Computed values

Formula	Space group	Case	Method	Result
AlB2-type TiB2	P6/mmm, no. 191	-	r²SCAN	mean density of states in a window of roughly ±0.2 eV centred on E_F 0.126 states/eV per atom
CsCl-type LiAg	Pm-3m	(110) surface, 11.1 Å film	r²SCAN	mean density of states in a window of roughly ±0.2 eV centred on E_F 0.287 states/eV per atom
Ti	P6/mmm	(0001) surface, 10.3 Å film	PBEsol	mean density of states in a window of roughly ±0.2 eV centred on E_F 1.339 states/eV per atom
rock-salt YBi	-	-	PBEsol	mean density of states in a window of roughly ±0.2 eV centred on E_F 0.153 states/eV per atom; mean Fermi speed 7.469 10⁵ m/s
Nb	Im-3m	(111) surface, 6.6 Å film	LDA	mean density of states in a window of roughly ±0.2 eV centred on E_F 0.971 states/eV per atom
CaGe	-	(001) thin film, about 8 Å thick, with La for the outermost Ca	PBEsol+U	mean density of states in a window of roughly ±0.2 eV centred on E_F 0.452 states/eV per atom
monoclinic HfTi5N6(100) surface	C2/m, no. 12	13.5 Å film	r²SCAN	mean density of states in a window of roughly ±0.2 eV centred on E_F 0.379 states/eV per atom
tetragonal TiAg(100) surface	P4/nmm, no. 129	5.7 Å film	PBE	mean density of states in a window of roughly ±0.2 eV centred on E_F 1.076 states/eV per atom